Formula & Symmetry & Case & Theory & Remark & Result \\
\hline
NPtSr$_{6}$ & No. 12 & - & r²SCAN+rVV10 & - & formation enthalpy -0.5 eV atom⁻¹ \\
InMoO4 & Cmmm & neutral O vacancy, site 4i at 0 0.32 0, O-rich & r²SCAN+U & - & formation energy E$_{f}$ 4.6 eV \\
HgGa4Sb4Te & R3m & Hg vacancy & HSE06 & - & acceptor ionization energy (0/-) 0.02 eV; E$_{c}$ − ε(0/-) 0.55 eV; ε(-/2-) − E$_{v}$ 0.08 eV; E$_{c}$ − ε(-/2-) 0.49 eV \\
pyrochlore yttrium digermanate & No. 227 & Al-on-Ge substitution & r²SCAN with HSE06 band edges & further charges may be stable & free-to-bound emission linewidth at room temperature (electron capture in charge state 0) 0.68 eV \\
C$_{6}$H$_{2}$PO$_{2}$F$_{5}$ & No. 4 & excess electron self-trapped as a small polaron & r²SCAN+rVV10 & - & E$_{trap}$ 0.84 eV; energy level below the conduction band minimum 2.02 eV; lattice deformation energy 1.18 eV; migration barrier 0.45 eV \\
O$_{4}$TeV & No. 14 & - & r²SCAN+U+rVV10 & - & E$_{exf}$ 58.7 meV/Å^2; E$_{exf}$ per atom 178 meV per atom; E$_{exf}$ (unrelaxed layer) 80.0 meV/Å^2 \\
β-dimolybdenum nitride & - & (101) face, terminated by MoN over Mo & r2SCAN & - & outward relaxation of surface Mo atoms relative to the slab center -0.15 Å; outward relaxation of surface N atoms relative to the slab center -0.02 Å \\
SmZn2Al2 & I4/mmm & (101) surface, ending in Zn over Al & r2SCAN & - & workfunction 4.5 eV \\
cubic barium difluoride & - & (331) face, terminated by F over Ba & r2SCAN & - & E$_{SS}$ − E$_{V}$ (filled surface states) 0.27 eV; tensile surface stress τ averaged over in-plane directions 0.4 N/m \\
clinopyroxene CaGe$_{2}$O$_{6}$Zn & - & (110) face, terminated by O over ZnO & r2SCAN & - & outward relaxation of surface O atoms relative to the slab center 0.03 Å \\
CuW0.875Mo0.125O4 & P-1 & random alloy & r2SCAN & - & formation enthalpy -1.8 eV atom⁻¹ \\
CdMg$_{2}$S$_{3}$ & No. 43 & missing S atom, site 16b at 0.01 0.08 0.88 & HSE06 & further charges may be stable & ε(2+/0) − E$_{v}$ 1.85 eV; E$_{c}$ − ε(2+/0) 1.72 eV \\
CaPd$_{5}$Sc$_{4}$ & No. 123 & (001) face, terminated by half a layer of Ca over Pd & r2SCAN & - & specific surface energy 1.0 J/m^2 \\
Al$_{2}$As$_{4}$Ba$_{2}$Ca & No. 12 & C-on-As substitution, site 4i at 0.21 0 0.18 & DD-RSH-CAM & - & acceptor ionization energy (0/-) 0.04 eV; E$_{c}$ − ε(0/-) 0.87 eV \\
η2-AlCu & - & Sr at infinite dilution & r2SCAN & it replaces Al & ΔH$_{soln}$ (at solute saturation) 3.41 eV; solute relaxation volume 20.5 Å³ per solute atom \\
A-lanthanum(III) oxide & - & Ge-on-La substitution paired with H at an interstitial site & HSE06 & the host may rearrange around Ge_La–H_i(-2) & total magnetic moment in charge state -2 0 Bohr magnetons \\